Calculated properties

Within harmonic transition-state theory on r2SCAN+rVV10//rev-vdW-DF2, the loss of one H atom from adsorbed HCHO to the Al/Ni-terminated NiAl(110) surface, leaving HCO* and H* (remark: the same calculation in rev-vdW-DF2 missed its lab check on barriers) is found to have a lg(k_fwd/s⁻¹) at 200 °C of 7.5, a lg(k_fwd/s⁻¹) at 300 °C of 8.5, a lg(k_fwd/s⁻¹) at 400 °C of 9.3, a log10 of the site-normalized backward rate constant in s⁻¹ at unit coverages, 300 °C of 8.0 and a common logarithm of the reaction probability per molecule striking the surface from the gas at 300 °C of 0.0.

the reaction Mo(N(CH3)2)4* + O* → Mo(CH3NCH2)(N(CH3)2)3* + OH* on Mo(321) was studied in harmonic transition-state theory on rev-vdW-DF2 (remark: this method missed its lab check on barriers), where its log10(kf/s⁻¹) at 200 °C, per site at unit coverages equals 4.0, its log10(kf/s⁻¹) at 300 °C, per site at unit coverages equals 5.7, its log10(kf/s⁻¹) at 400 °C, per site at unit coverages equals 6.9 and its log10 of the site-normalized backward rate constant in s⁻¹ at unit coverages, 300 °C equals 4.9.

CH3NC(CH3)NCH2* + O* → CH3NC(CH3)NCH* + OH* on Ru(10-11) was studied in harmonic transition-state theory on optB88-vdW//rev-vdW-DF2 (remark: the same calculation in rev-vdW-DF2 missed its lab check on barriers), where its log10(kf/s⁻¹) at 200 °C, per site at unit coverages equals 0.2, its log10(kf/s⁻¹) at 300 °C, per site at unit coverages equals 2.5, its log10(kf/s⁻¹) at 400 °C, per site at unit coverages equals 4.1 and its log10 of the site-normalized backward rate constant in s⁻¹ at unit coverages, 300 °C equals 3.0.

Within harmonic transition-state theory on r2SCAN+rVV10//rev-vdW-DF2, the reaction of adsorbed Ta(NH2)F4 with adsorbed H to form adsorbed Ta(NH2)F3 and HF on the N-terminated (10-11) surface of ε-TaN (remark: the same calculation in rev-vdW-DF2 missed its lab check on barriers; a reactant or product has no intact minimum) is found to have a log10(kf/s⁻¹) at 200 °C, per site at unit coverages of -14.0, a log10(kf/s⁻¹) at 300 °C, per site at unit coverages of -9.2 and a log10(kf/s⁻¹) at 400 °C, per site at unit coverages of -5.9.